Calculated properties

crystal  symmetry  method  result
Bi3TeSe3  P2_1/m, No. 11  r2SCAN+rVV10  crystal elongation from the Wulff construction 1.14; Wulff shape flatness 2.138; relative area of the most exposed facet family in the Wulff construction 41 %; mean specific surface energy of the Wulff polyhedron 0.21 J m⁻²; formation energy E_f of 5 nm NPs -0.205 eV per atom; ECS sphericity 0.81
ordered Ga0.5Al0.5Bi  I-42d, No. 122  r2SCAN+rVV10  crystal elongation from the Wulff construction 1.05; Wulff shape flatness 1; mean specific surface energy of the Wulff polyhedron 0.57 J m⁻²; formation energy E_f of 5 nm NPs 0.162 eV per atom; ECS sphericity 0.94